CCSD(T) with measured sublimation enthalpies and rev-vdW-DF2's formation energy of the solid predicts that the reaction 8/3 Ti(CH3)Cl3(g) + 8/3 [Al(CH3)2Cl]2(g) → TiAl2(s) + 5/3 TiCl4(g) + 10/3 Al(CH3)Cl2(g) + 10 CH3(g) has a reaction enthalpy at 298 K of 19.50 eV. hybrid DFT (HSE06) predicts that an interface-adjacent As vacancy in the Al$_{2}$O$_{3}$/In$_{0.5}$Ga$_{0.5}$As(001) heterostructure with a cation-terminated In$_{0.5}$Ga$_{0.5}$As surface (2.0 Å into the In0.5Ga0.5As from interface 1, the upper cation-terminated (001) face of In0.5Ga0.5As against Al2O3, at a site bonded to 2 Ga + 2 In) (remark: one site in one model) has a total spin magnetic moment (q = +1) of 0.00 μ_B and a shortest Ga–In separation across the vacancy, charge state +1 of 2.85 Å. DFT (PBEsol) predicts that the band of the antisymmetric C-H stretch of CH2 bonded to C and Ir (one mode per cell) at the reacting site before the step Et* + H* → C2H6 (earlier: C2H6 dissociates at a bond to H) on clean Ir(111) (1.0 nm² cell) has an average length of the stretching bonds of 1.103 Å. hybrid DFT (HSE06) predicts that Sb on Ga's site in β-Ga2O3 [C2/m] (on the Ga site with 6 O neighbours at a mean 2.00 Å, net spin 1 μB at charge +1 and 0 μB at charge 0) (remark: one charge is never the lowest (negative U); the host also self-traps holes; such values missed their lab check) has a FWHM at 0 K of the luminescence from hole capture by a centre of charge 0 of 0.57 eV. ωB97M-V//ωB97X-D3(BJ) gives the reactant complex of the gas-phase ligand exchange Rh(EtCp)(cod) + Al(CH3)3 → Rh(CH3)(cod) + Al(EtCp)(CH3)2 (singlet; cod: 1,5-cyclooctadiene) (remark: not checked against measurements) a relative enthalpy at 298 K (vs. separated reactants) of -44.6 kJ/mol. DFT (PBEsol) gives iridium at the [1$\bar{1}$0] tilt Σ3 (111) symmetric coincidence-site-lattice grain boundary in BCC Mo (one solute atom per 0.69 nm²) (remark: only its sign in r2SCAN was checked against measurements) a change in Griffith work of interfacial separation per solute atom (Rice-Wang, negative if embrittling), solute at the energetically preferred site on either fracture surface of 0.54 eV. binary-encounter-Bethe (BEB) theory on G0W0 levels//ωB97X-D3(BJ) predicts that gaseous GaH(OtBu) (name: (tert-butoxo)hydridogallium) (remark: not checked against measurements) has an E(σ$_{max}$) for electron-impact ionization of 76 eV. DFT (PBEsol) predicts that the band of the O-H stretch of weakly hydrogen-bonded OH bonded to Si (3 modes per cell) at the reacting site after the step O-SiMe3* + Si2Cl6 → O-Si(SiCl3)Cl2* + SiMe3Cl (earlier: SiMe3(NMe2) binds at O-H and loses NMe2 as HNMe2; SiCl3 = trichlorosilyl) on α-cristobalite SiO$_{2}$(101) with a single-silanol density of 4.9 nm⁻² (1.6 nm² cell) (remark: not checked against measurements; the product may have lower forms) has a per-cell infrared absorption intensity for light polarized normal to the surface of 120 km/mol.